{"formula": "(110) surface of molybdenum carrying 3.6 F per nm² on the terrace", "case": "etch step *MoOF2 + *F → MoOF3(g) (the Mo is an adatom, and takes F from the terrace), 1.12 nm² supercell", "xc": "r2SCAN+rVV10", "remark": "the open-shell product is less sure", "zero-point correction to the reaction energy (to the separated products) [eV]": -0.03}
{"formula": "one Ti atom on free-standing monolayer 1H-MoS2 with one S vacancy in the upper face", "case": "at the transition state for passing through", "xc": "r2SCAN+rVV10", "remark": "the top is a crossing of two electronic states", "deformation energy of the sheet [eV]": 6.42}
{"formula": "HexSH adsorbed on α-cristobalite SiO2(101) with 4.9 single silanols per nm²", "case": "coverage 0.61 per nm², intact", "xc": "RPBE-D3//r2SCAN+rVV10", "remark": "the same calculation in r2SCAN+rVV10 missed its lab check", "adsorption energy (negative if bound) [eV]": -0.75}
{"formula": "gaseous Co(iPr-amd)⁻", "case": "quartet, anion of: (N,N'-diisopropylacetamidinato)cobalt", "xc": "PBE0-D3(BJ)//ωB97X-D3(BJ)", "remark": "the doublet is spin-contaminated, so the true gap may differ much; a ground state's spin is unsure", "electronic energy of the doublet relative to the quartet [eV]": 0.30}